Ba<sub>3</sub>CoTa<sub>2</sub>O<sub>9</sub> (barium cobalt tantalate) (P-3m1) | DFT-HSE06 (remark: without scattering by spins) | lattice thermal conductivity along a at 300 K by the Boltzmann equation in HSE06 5.37 W/(m K) | lattice thermal conductivity along b at 300 K by the Boltzmann equation in HSE06 5.37 W/(m K) | lattice thermal conductivity along c at 300 K by the Boltzmann equation in HSE06 4.35 W/(m K) | mean lattice thermal conductivity with one isotope of each element at 300 K by the Boltzmann equation in HSE06 5.05 W/(m K) | lattice thermal conductivity in its best direction at 300 K by the Boltzmann equation in HSE06 5.37 W/(m K)
MgTi<sub>2</sub>O<sub>4</sub> (R3m) | DFT-r2SCAN | least plasma energy over polarisations 0.19 eV | ratio of the second-greatest to the greatest of the three principal plasma energies 1 | share of sunlight that a flat surface absorbs 65 % | transmittance of daylight through a film 10 nm thick 97 % | plasmonic quality −ε1/ε2 at 633 nm 0.83 | reflectance at 633 nm 25 %
orthorhombic germanium selenide | vdW-DF3-opt2 | energy of formation -0.25 eV/atom; vs lab value: formation enthalpy -50.3 kJ/mol (298.15 K, fluorine combustion calorimetry)
Hf<sub>2</sub>AlN MAX phase (P6<sub>3</sub>/mmc) | DFT-HSE06 | density 10.55 g/cm³ | energy above competing phases 15 meV/atom